formula	symmetry	method	remark	ΔE relative to P63/mmc [meV atom⁻¹]
BN	P-6m2	rSCAN	doubtful: it includes the strain energy of another functional's geometry	-1.94